DFT results

The (O_S–Hᵢ) defect complex in 2H-molybdenum(IV) sulfide in P6₃/mmc (2H polytype, at the measured lattice, charge +1, atom: Mo with 1 O at 2.17 Å and 5 S at 2.39 to 2.40 Å, 2.2 Å from the defect) was studied in r²SCAN ΔSCF (remark: such values missed their lab check, which had only other elements), where its ΔBE(Mo 3d) vs. defect-free bulk equals 0.64 eV, its initial-state Mo 3d binding-energy shift with respect to the pristine crystal equals 0.67 eV and its final-state relaxation contribution to the Mo 3d BE shift from the perfect-lattice value equals -0.03 eV.